* tetragonal As2Ga3LiSe2 in P-4m2: DFT-r2SCAN hole mass (harmonic mean over directions) 0.286 m_e, shear modulus (Hill average) 29.37 GPa, Young's modulus (Hill average) 74.26 GPa, elastic constant C11 116.8 GPa, elastic constant C12 16.04 GPa
* tetragonal ordered LaP0.2Sb0.8 in I4/mmm, ε_biax = +3.6% in the (001) plane: DFT-r2SCAN lattice constant a 4.745 Å, lattice constant c 31.96 Å, density 5.596 g/cm³, mean distance to the nearest neighbour 3.146 Å, shortest distance from P to its first shell of neighbours 3.001 Å, longest distance from P to its first shell of neighbours 3.356 Å
* monoclinic Al2LuMg3N3O3 in C2/m: DFT-r2SCAN computed band gap 3.07 eV
* hexagonal Lu3O in P6_3/mcm, same cell size and shape as Sc3O: DFT-PBEsol bulk modulus 127 GPa
* Nb3CrAl2B2 in P3m1: PET-OMat-S (machine-learned potential) (remark: without LO-TO splitting) highest zone-center phonon frequency 654 cm-1
* tetragonal MoNiRu2 in P4/mmm: MACE-MPA-0 (machine-learned potential) elastic constant C44 152.5 GPa, Poisson's ratio (Hill average) 0.307, longitudinal speed of sound in a polycrystal 6.465 km/s, transverse speed of sound in a polycrystal 3.414 km/s, elastic Debye temperature 477.3 K
* cubic Fe13Ge3 in Pm-3m, +1.5% (001) biaxial strain, out-of-plane dimension fixed: PBEsol+DMFT largest lasting moment of a d shell in the paramagnet 2.332 μB, largest instantaneous moment of a d shell 2.588 μB
* tetragonal ordered MgS0.5Te0.5 in I-42d: DFT-PBEsol bulk modulus 46 GPa